DFT results

At the ωB97M-V//r2SCAN+rVV10 level, the reaction O-H* + MoO2Cl2 → O-MoO2Cl* + HCl at a full inhibitor layer of butylphosphonic acid (bound by BuPO3H2 + OH* → PC4H10O3* + H2O; 3.4 per nm²), less one molecule per cell, on amorphous MoO3 with 4.1 OH per nm² (a model of molybdenum's native oxide) (1.46 nm² cell) (remark: not checked against measurements; from a constrained structure, not a true saddle; one patch of a glass that a learned potential made; the products lie above the transition state; the reference layer relaxed to a lower form) shows a saddle-point energy relative to the isolated reactants of 0.02 eV and an increase in TS energy caused by the inhibitor, relative to the uninhibited surface, each at its best site of -0.31 eV.
According to ωB97M-V/SMD//B3LYP-D4, the aqueous cleavage of the Si-N bond of Si(NHSiH3)(NH2)2-NH2 (a cluster model of silicon nitride) by water (3 further explicit waters, in pure water, associative path) (remark: this method missed its lab check; in ωB97M-V/SMD it lies below a neighboring minimum, so is no barrier from that side) has a free energy of the H-transfer transition state TS3 relative to the isolated reactants at 25 °C of 1.5 kJ/mol.
At the r2SCAN+rVV10 with HSE06 band edges level, Zn$_{Al}$ in aluminium antimonide (F$\bar{4}$3m) (remark: this method missed its lab check) shows a max. stable charge state q of 0.00 e and a minimum stable charge q$_{min}$ of -1 e.
According to RPBE ΔSCF on r2SCAN+rVV10 geometries, a Si atom (bonded to C and 3 Cl) of intact adsorbed SiMeCl3 on RuAl(110) (clean surface) (1.00 nm⁻² coverage) (remark: not checked against measurements; at best metastable, as a reacted form is lower) has a core-level Si 2p3/2 binding-energy shift (relative to Si bonded to C and 3 Cl in gaseous SiMeCl3, after adding the adsorbate-free surface's work function) of -1.59 eV.